At the GGA-PBE level, Hg_{In} in monoclinic As3 Cs6 In1 [P21/m] (substituted fraction x = 1/4) shows a lattice constant a of 10.88 Å, a lattice constant b of 6.446 Å, a lattice constant c of 12.43 Å, a mean distance from the doped site to its 3 nearest neighbours of 2.710 Å and a change in volume per atom of -0.024 %.
At the GGA-PBEsol level, B1 ZnO shows a lattice constant a of 4.266 Å, a density of 6.963 g/cm³, a mean distance to the nearest neighbour of 2.133 Å and a mean distance from O to its 6 nearest neighbours of 2.133 Å. In the lab, ZnO (Fm-3m) shows a = 4.28 Å (rock salt, high-pressure allotrope) and a density of 6.91 g/cm³ (rock salt).
At the GGA-PBEsol level, Ni_{Co} (next to 6 Co, 1 Ge and 6 Si) in rhombohedral ordered CoGe0.25Si0.75 [R3] (x_Ni = 6.25%) shows a lattice constant a of 6.251 Å, a lattice constant c of 7.718 Å, a mean distance from the doped site to its 13 nearest neighbours of 2.544 Å and a change in volume per atom of 0.245 %.
At the GGA-PBEsol level, Zr_{Hf} (next to 6 N) in rhombohedral C1 Hf2 N3 Ti2 [R3m] (x_Zr = 12.5%) shows a lattice constant a of 3.114 Å, a lattice constant c of 30.25 Å, a mean distance from the doped site to its 6 nearest neighbours of 2.239 Å and a change in volume per atom of 0.233 %.
According to GGA-PBEsol, a sheet of C2P2Te has a lattice constant a of 2.990 Å, a lattice constant b of 5.158 Å, a mean distance to the nearest neighbour of 1.983 Å, a height between the outermost atoms of 6.310 Å and a mean distance from P to its 3 nearest neighbours of 1.881 Å.
At the GGA-PBEsol level, Hg_{Al} in monoclinic Al1 As3 Ga1 In2 Sb1 [Pm] (substituted fraction x = 1/4) shows a lattice constant a of 6.977 Å, a lattice constant b of 4.165 Å, a lattice constant c of 7.416 Å, a mean distance from the doped site to its 4 nearest neighbours of 2.632 Å and a change in volume per atom of 0.713 %.
According to GGA-PBEsol, trigonal Al1 As1 Ga1 N1 [P3m1] has a lattice constant a of 3.564 Å and a lattice constant c of 11.80 Å.
According to GGA-PBE, triclinic Fe2 Ni1 Pd1 Sb12 [P-1] has a lattice constant a of 7.964 Å, a lattice constant b of 7.998 Å and a lattice constant c of 8.001 Å.
At the r2SCAN+D3(BJ) level, As_{Se} in hexagonal Mo1 S1 Se1 [P-6m2] (substituted fraction x = 1/8) shows a lattice constant a of 3.232 Å, a lattice constant c of 12.64 Å, a mean distance from the doped site to its 3 nearest neighbours of 2.528 Å and a change in volume per atom of -0.369 %.
According to GGA-PBE, N substituting for O (next to 2 Ir and 1 Ru) in HfRu2IrO8 [P2/m] (12.5% N) has a lattice constant a of 4.651 Å, a lattice constant b of 3.153 Å, a lattice constant c of 9.246 Å, a mean distance from the doped site to its 3 nearest neighbours of 1.930 Å and a change in volume per atom of 0.157 %.
According to rev-vdW-DF2, InB2N3 [R-3c] has a lattice constant a of 4.903 Å, a lattice constant c of 19.17 Å, a density of 4.456 g/cm³, a mean distance to the nearest neighbour of 1.568 Å and a mean spacing of the layers of 3.195 Å.
At the r2SCAN meta-GGA level, a vanadium-for-Sn substitution (site 1 of 2) in orthorhombic ordered Sn0.75Ge0.25O2 [Cmmm] (substituted fraction x = 1/6) shows a lattice constant a of 6.555 Å, a lattice constant b of 6.568 Å, a lattice constant c of 6.205 Å, a mean distance from the doped site to its 6 nearest neighbours of 1.957 Å and a change in volume per atom of -2.457 %.
At the GGA-PBEsol level, tetragonal Hf1 O8 Si2 Sn1 [I-4m2] shows a lattice constant a of 6.552 Å and a lattice constant c of 6.012 Å.
According to GGA-PBE, orthorhombic Co1 Fe2 [Fmmm] has a lattice constant a of 2.833 Å, a lattice constant b of 4.035 Å, a lattice constant c of 12.05 Å, a density of 8.227 g/cm³, a mean distance to the nearest neighbour of 2.449 Å and a shortest distance between two atoms of 2.449 Å.
According to GGA-PBEsol, trigonal ordered Mg0.5Zn0.5Te [P3m1] has a lattice constant a of 4.400 Å, a lattice constant c of 7.303 Å, a density of 4.677 g/cm³, a mean distance to the nearest neighbour of 2.672 Å and a mean distance from Zn to its 4 nearest neighbours of 2.664 Å.
According to GGA-PBEsol, As_{Si} (site 1 of 3) in monoclinic Ge1 Ni6 Pt2 Si3 [Pm] (substituted fraction x = 1/6) has a lattice constant a of 5.928 Å, a lattice constant b of 3.558 Å, a lattice constant c of 6.992 Å, a mean distance from the doped site to its 10 nearest neighbours of 2.585 Å and a change in volume per atom of 3.323 %.